Q: What does GFN1-xTB (tight binding) give for SnSi5C6 (Cm) (-0.75% uniaxial strain along [001])?
A: The electron effective mass m* is 0.70 m_e.

Task: estimate the revPBE+D3(BJ) result for Ge2N2O (Cmc2_1, #36) (ε_biax = -3% in the (010) plane, all other strains zero).
Answer: electron effective mass m* 0.34 m_e